We ran r²SCAN on a ScMnAl2Si2(11-20) slab (P6_3/mmc) and found that its surface energy is 1.48 J m⁻².
We ran r²SCAN on an ordered Cs1.5Li0.5Sr3Si8(112) slab (I-42d) and found that its surface energy is 0.44 J m⁻².
We ran r²SCAN on a Ta3Te(001) slab (P4/nmm) and found that its surface energy is 0.10 J m⁻².
We ran r²SCAN on a NdCoSi(112) slab (I4_1md) and found that its surface energy is 1.29 J m⁻².
When a BaSn2S2(10-11) slab (P-3m1) is calculated with r²SCAN+rVV10, the surface energy is 0.54 J m⁻².
When a Zr6O2N(113) slab (Pnnm) is calculated with r²SCAN, the surface energy is 1.84 J m⁻².
We ran r²SCAN on a ZnGaAsPo(01-15) slab (R3m) and found that its surface energy is 0.46 J m⁻².
We ran r²SCAN+rVV10 on a BaCdInBi2(114) slab (I-4m2) and found that its surface energy is 0.34 J m⁻².
We ran r²SCAN on the (102) surface of LiBC2O6 (I-42d) (remark: perhaps lowered by a distortion) and found that its surface energy is 0.11 J m⁻².
When an antimony tetroxide(010) slab (P-1) is calculated with r²SCAN (remark: perhaps lowered by a distortion), the surface energy is 0.62 J m⁻².
We ran r²SCAN on the (111) surface of LiBaLaIrO6 (F-43m) (remark: perhaps lowered by a distortion) and found that its surface energy is 0.73 J m⁻².
We ran r²SCAN on a SrAg2S2(001) slab (I4_1/amd) and found that its surface energy is 0.49 J m⁻².
When a MgTi4Mn2(01-12) slab (R-3m) is calculated with r²SCAN, the surface energy is 1.86 J m⁻².
We ran PBEsol on a Nb8Mn12Be3Zn(20-1) slab (P2/m) (spin-paired calculation) and found that its surface energy is 3.26 J m⁻².
When a LiSi2N3(132) slab (Imm2) is calculated with r²SCAN, the surface energy is 2.50 J m⁻².
When a Cr3Ni2C(111) slab (P4_132) is calculated with r²SCAN, the surface energy is 2.44 J m⁻².